{"compound": "Se₅S", "space_group": "P1", "system": "under uniaxial strain of -1% in the [001] direction", "method": "r2SCAN+D3(BJ)", "remark": "doubtful", "lattice constant a [Å]": 4.349}
{"compound": "WMoMnB₂", "space_group": "Cmmm", "method": "PBE", "net moment [μB/atom]": 0.40}